First-principles data

rhombohedral RhFe12 (R-3) was studied in r2SCAN meta-GGA, where its minimum swap energy ΔE_swap over pairs of unlike atoms equals -0.58 eV.